PET-OMat-S (machine-learned potential) run on LaCoIn5 (P4/mmm, No. 123), shear strain of +1.5% between the [100] and [001] directions finished: E_strained − E_unstrained = 0.556 meV atom⁻¹, shear stress component = 0.496 GPa
DFT-PBEsol run on RbAu2As (Cmcm, No. 63) finished: V/N = 30.3 Å^3/atom
DFT-r2SCAN run on PdCu2Al3 (P4/mmm) finished: V/N = 13.4 Å^3/atom
MACE-MPA-0+D3(BJ) (machine-learned potential) run on La2LuAlO6 (I4/m, No. 87) finished: lowest Γ-point phonon frequency excluding acoustic modes (imaginary reported as negative) = -138.5 cm⁻¹